Simulation summary

We ran DLPNO-CCSD(T)/CBS//B3LYP-D4 plus ωB97M-V/SMD solvation on HF + Si(GeH$_{3}$)$_{2}$(OSiH$_{3}$)$_{2}$ → SiF(GeH$_{3}$)(OSiH$_{3}$)$_{2}$ + GeH$_{4}$ (in water) (purely implicit solvation in pure water, undissociated molecules at 1 M) (remark: checked against only a few measurements; the continuum hydrates HF too weakly) and found that its Gibbs energy of reaction at 25 °C is -140.7 kJ/mol.
When polar orthorhombic (Pca21) Hf0.5Zr0.5O2 with Mg on 3.12% of the cation sites and compensating vacancies on 1.56% of the O sites ((111) film at +1% biaxial strain, one quasi-random Zr16Hf15MgO63 cell, lowest unconstrained path found for polarization reversal in 32 formula units) is calculated with HSE06 on r2SCAN+rVV10 geometries (remark: the saddle is unconfirmed), the theoretical band gap (at the transition state) is 5.74 eV.
We ran r2SCAN on Sc-doped zinc-blende GaN (66.7% of cations replaced) (zero pressure, one Sc$_{32}$Ga$_{16}$N$_{48}$ SQS) and found that its lattice constant a is 4.749 Å.
When Al-terminated θ-CuAl2(001) with 16.0 O atoms per nm², deposited at random and annealed (averaged over 2 independent structures, in-plane cell area 144 Å²) is calculated with r2SCAN, the mean Al-O bond length between added atoms and the substrate is 1.82 Å and the mean Cu-O bond length between added atoms and the substrate is 2.01 Å.